First-principles data

rVV10 predicts that C4Hg4N7P in P1 has a calculated E_gap of 1.76 eV.
r2SCAN predicts that fergusonite LaNbO4 in C2/c (-1.6% uniaxial strain along [001]) has a d_max from Nb to its first coordination shell of 1.916 angstrom and a mean transverse strain ε_trans of 0.417 %.
DD-r2SCANH gives HfSn3O8 in P-4m2 (-1% uniaxial strain along [001]) a calculated minimum direct energy gap of 5.540 eV.
When unstrained HfO2 (phase not stated) is measured, the refractive index is 1.95 (infrared). HSE06+BSE predicts that ferroelectric orthorhombic HfO2 (+1% uniaxial strain along [100], other dimensions held) has an exciton binding energy (lowest direct state) of 0.556 eV and a RI at 589 nm (incl. excitons) of 2.245.
r2SCAN gives ordered RbLiTe0.5Se0.5 in Imma a static dielectric constant κ of 8.4.
PET-OMAD-S (machine-learned potential) predicts that InOSc3 in Pm-3m has a volume of 16.9 Å³ per atom.
OFR2 gives CrMoN in P4/nmm a volume of 10.5 Å³ per atom.
SG4 predicts that CaInMgSc in F-43m has a density of states within about 0.2 eV of the Fermi energy of 0.659 states/eV per atom, a mean Fermi speed of 2.952 10⁵ m/s, a shear modulus (VRH average) of 30.91 GPa, an E_VRH of 76.12 GPa, an elastic stiffness c11 of 67.18 GPa and an elastic stiffness c12 of 37.27 GPa.
HSE06 gives AlScYZn in F-43m a calculated E_gap of 0.00 eV.
vdW-DF3-opt2 predicts that Mo3S2Te4 in P3m1 has a ΔE_f of -0.30 eV/atom.
optB88-vdW gives AlPSeTe3 in P1 a ΔE_f of -0.15 eV/atom.
r2SCAN predicts that KSSe2Sn in P-1 has a static dielectric constant κ of 11.2.
PET-MAD-S 1.6 (machine-learned potential) gives AuMg4 in I4/mmm (remark: doubtful: it relaxed to a cell whose proportions differ from the given one's by over 8%) a volume of 20.1 Å³ per atom.
HSE06 gives CuAl2-type NiTa2 (+2% biaxial strain in the (100) plane) a density of states within about 0.2 eV of the Fermi energy of 0.667 states/eV per atom, a strain energy per atom of 12.80 meV atom⁻¹ and a mean in-plane stress σ_∥ (positive = tensile) of 6.505 GPa.
PBEsol gives CdSnPAs in I212121 (+1% biaxial strain in the (100) plane) a strain energy per atom of 1.168 meV atom⁻¹ and a mean in-plane stress σ_∥ (positive = tensile) of 0.696 GPa.
HSE06 predicts that TaNiSi in F-43m (-2% biaxial strain in the (001) plane) has a calculated E_gap of 0.00 eV.
PBEsol predicts that ordered LiSn0.5Ge0.5S2 in Cm has a one-third of the trace of the high-frequency dielectric tensor of 7.961 and a polarization-averaged long-wavelength refractive index of 2.821.
r2SCAN gives ordered BaGaTa0.5Nb0.5O5 in P-1 (+2.4% biaxial strain in the (001) plane, other dimensions held) (remark: without LO-TO splitting) a top zone-centre optical mode of 860 1/cm.
LDA gives CoY3Zn2 in P4/mmm (remark: doubtful: it includes the strain energy of another functional's geometry) a ΔE_f of -0.28 eV/atom.
HSE06 predicts that GaMo2 in I4/mmm (remark: doubtful: it includes the strain energy of another functional's geometry) has a ΔE_f of -0.08 eV/atom.
r2SCANh predicts that Be2Zn3Se4Te in R3m has a calculated E_gap of 2.64 eV.
TM gives AsNbS in Immm (+3% uniaxial strain along [001]) a volume of 17.4 Å³ per atom.
PET-OMat-S+D3(BJ) (machine-learned potential) gives AsPSr2Zn in Cmc21 (remark: without LO-TO splitting) a top zone-centre optical mode of 264 1/cm.
PET-OMAD-S (machine-learned potential) gives AuInTe2 in P1 (+0.8% biaxial strain in the (001) plane) a strain energy per atom of 0.684 meV atom⁻¹ and a mean in-plane stress σ_∥ (positive = tensile) of 0.447 GPa.
r2SCAN gives CaGePdRuSi in C2221 a density of 6.611 g cm⁻³, an avg. NN distance r_NN of 2.554 angstrom, a lattice parameter a of 5.830 angstrom, a unit-cell edge length b of 10.30 angstrom, a lattice parameter c of 5.829 angstrom and a mean nearest-neighbour (NN) distance of germanium for a coordination number of 5 of 2.500 angstrom.
r2SCAN+D3(BJ) predicts that BrI in Cmcm (remark: without LO-TO splitting) has a top zone-centre optical mode of 183 1/cm.
SCAN predicts that AlNiRuTi in F-43m has a ΔE_f of -0.81 eV/atom.
LDA gives MgSrZn5 in I-4m2 (remark: doubtful: it includes the strain energy of another functional's geometry) a ΔE_f of -0.15 eV/atom.
SCAN+rVV10 gives NZr4 in Cmmm a density of states within about 0.2 eV of the Fermi energy of 0.615 states/eV per atom.
Stillinger-Weber (force field) gives ordered Hg0.25Zn0.75S0.5Se0.5 in P3m1 a lowest optical-branch frequency at the BZ center (negative for an imaginary mode) of 44.27 1/cm.
LDA predicts that Co2Ga3Mn in P4/mmm (remark: doubtful: it includes the strain energy of another functional's geometry) has a ΔE_f of -0.25 eV/atom.
optB88-vdW predicts that Ga2SrY in Amm2 (remark: doubtful: it includes the strain energy of another functional's geometry) has a ΔE_f of -0.51 eV/atom.